formula	symmetry	method	volume [Å³ per atom]
RbEr(SeO3)Cl2	P21/c	r2SCAN	23.7
Pb2TeS	R-3m, No. 166	r2SCAN	30.5
Sb2Si3O9	P63/m, No. 176	r2SCAN+D4	13.5
calcium magnesium zinc telluride CaMg24Zn7Te32	P-43m, No. 215	HSEsol	32.3